DFT results

Compound, Space group, Case, Theory, Remark, Result
reaction HfF4* + Si* → HfF3* + SiF* on Si-terminated HfSi(210) (axes b < c < a), -, -, rev-vdW-DF2, this method puts whole depositions too far uphill, reaction energy with each species adsorbed separately 1.04 eV
bixbyite In2O3, Ia-3, "Sn on In's site next to interstitial O, charge 0, spin 1/2, on the In site with 6 O at a mean 2.19 Å, about C1 symmetry, nucleus: Sn with 7 O at 2.04 to 2.22 Å, part of the defect, 2.04 Å from the atom with the most spin", r²SCAN on HSE06 geometries, this charge is never the stable one, atomic spin population (Voronoi partitioning) -0.008 electrons
α-cristobalite SiO2(101) with 4.9 single silanols per nm², -, "reaction La-O-H* + SiH(NMe2)3 → La-O-SiH(NMe2)2* + HNMe2 (next cycle's ligand exchange; following O-H* + LaCp3 → O-La(C5H5)2* + CpH and then O-La(C5H5)2* + H2O → O-La(C5H5)(OH)* + CpH and then O-La(C5H5)(OH)* + H2O → O-La(OH)2* + CpH; the grafted La is bonded to two O and two OH of the surface), 1.63 nm² cell", r²SCAN+rVV10, the reference surface relaxed to a lower form; the starting fragment isn't quite the equation's, "ΔZPE‡ relative to the adsorbed pre-reaction complex 0.00 eV; ΔZPE‡ relative to the separated reactants 0.06 eV; ZPE correction to the pre-reaction adsorption energy 0.07 eV; ΔE_ZPE of reaction, separated products minus separated reactants 0.02 eV"
reaction TiCpCl3* → TiCl3* + (Cp)* on Al-terminated γ-TiAl(110) precovered with 5.8 C2H5 per nm², -, slab cell with a surface area of 1.37 nm², RPBE//rev-vdW-DF2, "the surface itself rearranges; the layer rearranges into a higher form than its reference, and a lower one may exist; may include a further rebuilding of the surface; only an estimate, as no saddle converged; it binds differently on the clean surface; the clean surface's value is doubtful", "transition-state energy relative to that on the clean surface, both referenced to the gas phase 4.38 eV"
CuAu-type In0.5Ga0.5As, -, "S_{As}-H_{i} associate, (001) layers occupied alternately by In and Ga (in practice a mostly random solid solution), charge q = 0", DFT-r2SCAN, -, atoms-in-molecules (AIM) charge of one gallium atom 4.3 Å from the defect's center 0.70 e; atoms-in-molecules (AIM) charge of one arsenic atom 4.7 Å from the defect's center -0.69 e; q_Bader(As) averaged over 2 atoms 4.9 Å from the defect center -0.68 e; atoms-in-molecules (AIM) charge of one arsenic atom 5.0 Å from the defect's center -0.68 e
clean NiAl(110), -, "ordered monolayer of the thiol C18H38S (R-SH → RS* + ½ H2, R = octadecyl), grafting density 4.33 molecules/nm², 1 per simulation cell", r²SCAN+rVV10 on rev-vdW-DF2 geometries, this kind of calculation missed its lab check; such changes were mostly too negative, Φ_coated − Φ_uncoated -1.79 eV
gas-phase dissociation Fe(iPr-amd)2⁺ → Fe(iPr-amd) + iPr-amd⁺ (rearranged), -, "iPr-amd: N,N'-diisopropylacetamidinato", ωB97M-V//ωB97X-D3(BJ), not checked against measurements; a ground state's spin is unsure, E_diss at 0 K 3.84 eV
"hydroxylated monoclinic-phase HfO2 (-111), OH site density 2.3 per nm² terminal plus 2.3 per nm² bridging", -, "reaction O-H* + O-Sn(NMe2)3* → (O)2Sn(NMe2)2* + HNMe2 (later ligand exchange; following O-H* + Sn(NMe2)4 → O-Sn(NMe2)3* + HNMe2; the grafted Sn is bonded to two O of the surface), in-plane supercell area 1.31 nm²", r²SCAN+rVV10, this method missed its lab check on barriers, Ea 1.15 eV; activation energy of the reverse reaction starting from the adsorbed products 0.42 eV
zinc-blende GaP, F-43m, "N on P's site next to O on P's site, charge -1", DFT-r2SCAN, "such values missed their lab check, which had only other elements; one k-point can split like atoms by about 0.3 eV", initial-state Ga 2p core-level binding energy shift relative to the pristine crystal for an atom 1.2 Å from the defect center -0.14 eV; initial-state Ga 2p core-level binding energy shift relative to the pristine crystal for an atom 2.0 Å from the defect center 0.18 eV; initial-state Ga 2p core-level binding energy shift relative to the pristine crystal for an atom 2.8 Å from the defect center 0.00 eV; initial-state Ga 2p core-level binding energy shift relative to the pristine crystal for an atom 2.9 Å from the defect center 0.15 eV; initial-state Ga 2p core-level binding energy shift relative to the pristine crystal for an atom 3.1 Å from the defect center -0.04 eV; initial-state P 2p core-level binding energy shift relative to the pristine crystal for an atom 3.1 Å from the defect center -0.39 eV
tungsten carbide (WC), "P-6m2, no. 187", "freestanding 3.06 nm thick membrane with (11-20) surface orientation, made, 21 atomic layers thick, [1-100] transport direction, T = 300 K", PBEsol on rescaled r²SCAN geometries, not checked against measurements; functionals differ widely on its moments, "ballistic conductance per unit width 10.8 G₀/nm; Sharvin conductance per unit area 0.274 ×10¹⁵ S/m²; ballistic conductance per unit area normalised by its bulk value 0.903; conductivity ratio σ/σ_bulk assuming equal, constant relaxation times 0.716"
NiCl2(10-14), -, "ligand transfer Cl* + HBr → Br* + HCl, which hands Br to a top Ni atom (originally bonded to 5 Cl), 1.44 nm² cell", rev-vdW-DF2//r²SCAN+rVV10, r2SCAN+rVV10 missed its lab check on barriers; includes a rearrangement after desorption; the saddle may be that of another motion, largest cumulative energy rise from any state to a later one on the reaction and desorption pathway 1.15 eV
"initially bare Si(111), with adatoms and rest atoms (2×2), then modified (added H: 15.6 per nm²)", -, "recoil ejection of SiH3 from the surface, kick along the outward normal to the group SiH3 as a whole, which has 1 Si-Si bond to the surface and whose Si lies 0.73 Å below the highest atom, 1.54 nm² cell at 0 K, one trajectory after a recoil of 3.928 eV", r²SCAN molecular dynamics, -, force on the SiH3 group directed back towards the surface at 12.38 fs 2.07 eV/Å; force on the SiH3 group directed back towards the surface at 22.9 fs 2.00 eV/Å; force on the SiH3 group directed back towards the surface at 38.3 fs 1.70 eV/Å; force on the SiH3 group directed back towards the surface at 60.3 fs 0.98 eV/Å; force on the SiH3 group directed back towards the surface at 93.3 fs 0.41 eV/Å
4H-silicon carbide, "P63mc, no. 186", "Mg_{Si}-N_{C} associate, 4H polytype, charge +1, spin 1, on the hexagonal site of C and the quasi-cubic site of Si, about Cs symmetry, nucleus: Si with 4 C at 1.85 to 1.88 Å, 1.85 Å from the atom with the most spin, mean of 2 alike, the lower in isotropic coupling's size of 2 such", PBEsol on HSE06 geometries, -, atomic spin population (Voronoi partitioning) 0.009 electrons
amorphous GaZnO_x (Ga/Zn = 5/1), -, "Ga atom (neighbours O at 1.89, 1.90, 1.97 and 1.99 Å; H at 1.70 Å; nearest metal Zn at 2.76 Å; 1.7 Å from the defect) at an O vacancy with one H 2.4 Å away (charge -1; as H on metal; the missing O was bonded to 3 Ga; the metals nearest to the vacant site are Ga at 1.5 Å, Ga at 1.7 Å, Ga at 2.1 Å, Ga at 3.1 Å and Zn at 3.4 Å)", HSE06 ΔSCF on r²SCAN geometries, "not checked against measurements; a learned potential made the glass; metals trap two of the electrons; without the cell's charged background, about 0.2 eV higher per unit of positive charge", ΔEB(Ga 2p) with respect to the pristine-film Ga average -0.24 eV
"Ca+Si co-substituted Al0.75Sc0.25N in the zinc blende structure (cation site fractions: Ca 2.08%, Si 2.08%)", -, "fully relaxed, single Al34Sc12SiCaN48 SQS", DFT (LDA), not checked against measurements, lattice parameter a 4.470 Å
H-free amorphous silicon oxycarbide with 9 at.% C (Si42C10O64 model), -, "reaction Si-O + CH3OH → Si-OCH3 + H-O of one molecule with one Si-O bond, attack on Si bonded to 3 O and 1 C, cleaving one typical 1.66 Å bond to O that bridges 2 Si at 129°", transition-state theory on r²SCAN+rVV10, not checked against measurements; the glass is a bond-switching model; no tunnelling or back reaction, pre-exponential factor including the ZPE term at 900 °C (log10 of the value in s⁻¹) 11.3
reaction Ir(hfac)(CO)2* → Ir(hfac)(CO)* + CO* on Ir(211) precovered with 5.5 CH3 per nm², -, "1.82 nm² cell, hfac: hexafluoroacetylacetonate", RPBE//rev-vdW-DF2, the saddle has no imaginary mode on a rigid slab; the top lies below the separated reactants or products, "apparent activation energy relative to the gas-phase reactant 0.94 eV; transition-state energy relative to that on the clean surface, both referenced to the gas phase 2.58 eV"
2×1-reconstructed Ge(100) with each dimer atom terminated by one H, -, "reaction Ge-H* + SiH(NMe2)3 → Ge-NMe2* + SiH2(NMe2)2 (ligand's swap with surface hydrogen), in-plane supercell area 1.28 nm²", rev-vdW-DF2//r²SCAN+rVV10, not checked against measurements; a lower path may exist, "activation energy with respect to the adsorbed reactant 1.32 eV; ETS − E(separated reactants) 0.80 eV; activation energy of the reverse reaction starting from the adsorbed products 0.71 eV; max(Ej − Ei) over all states i and later states j of the reaction path, including the desorbed state 1.32 eV"
alumina (Al2O3), "R-3c, no. 167", "(10-14) surface, corundum-type structure, 17.8 Å slab, relaxed in the 1×1 cell, a cut that shares one atomic plane's atoms between the two sides, with O outermost on both sides", DFT-r2SCAN, may be a surface state, E_vac − E_HOMO 6.80 eV
aqueous oxidation of the Ge-H bond of GeH2(SiH3)-H (a SiGe cluster model) by peracetic acid with HF, -, "microsolvated by 3 additional waters, 1 M etchant with its components preassociated, oxidation in a single step", ωB97M-V/SMD//B3LYP-D4, "this method missed its lab check; B3LYP-D4 and ωB97M-V disagree, so the saddle may be misplaced; probably too high, as this functional overestimates saddles with a long O-O bond; ωB97M-V's barriers for Ge and SiGe are far above those from measured etch rates", ΔG‡ at 25 °C (maximum rise in G from the reactants or any prior minimum) 130.7 kJ mol⁻¹; log10 of the reaction rate per bond in 1/s from the Eyring equation at 25 °C with the preassociated etchant complex at 1 M -10.1
reaction Hf(NH3)CpCl* → Hf(NH3)(Cp)* + Cl* on Hf/N-terminated HfN(100), -, -, harmonic transition-state theory on RPBE//rev-vdW-DF2, -, log10(kf/s⁻¹) at 200 °C 7.9; log10(kf/s⁻¹) at 300 °C 8.8; log10(kf/s⁻¹) at 400 °C 9.4
HI adsorbed on Al-terminated D023-ZrAl3(110), -, -, rev-vdW-DF2, "some starts fell apart, so it may be short-lived", "change in zero-point energy upon adsorption -0.01 eV; net QTAIM charge on the adsorbate -0.25 e; adsorbate-induced work function change, one adsorbate per 1.47 nm² 0.24 eV; upper end of the adsorbate's harmonic vibrational spectrum 1140 cm-1"
amorphous InZnO_x (In/Zn = 1/3), -, "Zn atom (bonded to 4 O; 3.64 Å from the defect) at interstitial H (charge +1; as a hydroxyl; nearest metals Zn at 2.3 Å, Zn at 2.5 Å, In at 2.6 Å, In at 2.9 Å and Zn at 2.9 Å)", HSE06 on r²SCAN geometries, such values missed their lab check; a learned potential made the glass; includes a lasting rearrangement of the glass, C_Q (e²qQ/h) of ⁶⁷Zn 17.2 MHz
amorphous In-Zn oxide (In:Zn = 1:2), -, "Zn atom (bonded to 5 O; to 4 O without the defect; 3.73 Å from the defect) at interstitial H (charge -1; as a hydroxyl; nearest metals Zn at 2.4 Å, Zn at 2.4 Å, Zn at 2.4 Å, Zn at 2.4 Å and In at 2.5 Å)", HSE06 on r²SCAN geometries, "such values missed their lab check; a learned potential made the glass; it may ionize in a larger cell; metals trap two of the electrons, and in HSE06 such forms are almost never as stable as charge +1", C_Q (e²qQ/h) of ⁶⁷Zn -22.3 MHz
bilayer of H-MoSTe (Te-Mo-S from the bottom) on H-MoSTe (S-Mo-Te from the bottom) in AbA BaB stacking, -, "sites labeled bottom to top, uppercase for anions and lowercase for cations", HSE06 on r²SCAN+rVV10 geometries, not checked against measurements, calculated energy gap 1.3 eV
adsorbate-free Cu(111), -, "one impact of a neutral 50 eV Ar atom, incidence along the surface normal, impact parameters of 1.39 Å and 1.43 Å with respect to two first-layer Cu atoms, surface temperature 0 K, depth counted downward from the top host atom", r²SCAN molecular dynamics, "one trajectory, not a mean", projectile depth d(t = 29.2 fs) 0.14 Å; projectile depth d(t = 38.8 fs) 0.82 Å; projectile depth d(t = 70.4 fs) 0.22 Å; projectile depth d(t = 108.5 fs) -1.05 Å; projectile depth d(t = 126.2 fs) -1.70 Å; projectile depth d(t = 160.7 fs) -2.99 Å
cyclo[CH(SiH3)CHCHCHCH] adsorbed on Mo/Si-terminated tetragonal MoSi2(110), -, -, detailed balance with unit sticking on rev-vdW-DF2, "this method missed its lab check on binding energies; some starts fell apart, so it may be short-lived", log10 k_des (s⁻¹) at 200 °C -6.6; log10 k_des (s⁻¹) at 300 °C -2.0; log10 k_des (s⁻¹) at 400 °C 1.2
diamond (carbon), -, "B_{C}-B_{C} associate, charge -1, spin 1/2, about D3d symmetry, nucleus: C with 3 C at 1.53 to 1.54 Å and 1 B at 1.56 Å, 1.56 Å from the atom with the most spin, mean of 6 alike", r²SCAN on HSE06 geometries, -, atomic spin population (Voronoi partitioning) 0.017 electrons
the reaction N2H4* → 2 NH2* on Mo(110) precovered with 7.1 CO per nm², -, 1.12 nm² cell, optB88-vdW//rev-vdW-DF2, not checked against measurements, reaction energy with each species adsorbed separately -2.30 eV
HfSiO4, I41/amd, "Ge on Hf's site, net spin 0 μB at charge 0 and 1 μB at charge -1", DD-r²SCAN, one charge is never the lowest (negative U), "offset ΔQ of the potential energy curve minima for charge states 0 and -1 3.51 amu^½ Å; largest atom displacement on changing charge state, 0/-1 0.29 Å"
reaction RhCl(CO)* → RhCl* + CO* on Si-terminated MnP-type RhSi(011) (axes b < a < c) precovered with 3.8 Cl per nm², -, slab cell with a surface area of 1.58 nm², optB88-vdW//rev-vdW-DF2, "the same calculation in rev-vdW-DF2 missed its lab check on clean surfaces' barriers; the barrier may be too high, as the path starts above the reactants' lowest state; the saddle has no imaginary mode on a rigid slab; the clean surface was searched harder than the layer", "transition-state energy relative to that on the clean surface, both referenced to the gas phase 0.20 eV"
antipolar orthorhombic (Pbca) Hf0.5Zr0.5O2 with Ba on 3.12% of the cation sites and compensating vacancies on 1.56% of the O sites, -, "clamped to the polar phase's (001) plane at +2% biaxial strain, in its own lowest orientation, one quasi-random Zr16Hf15BaO63 cell", DFT-r2SCAN, not checked against measurements, shortest edge length of the pseudo-cubic unit cell 4.966 Å; middle pseudocubic lattice parameter 5.156 Å; longest pseudocubic lattice parameter 5.394 Å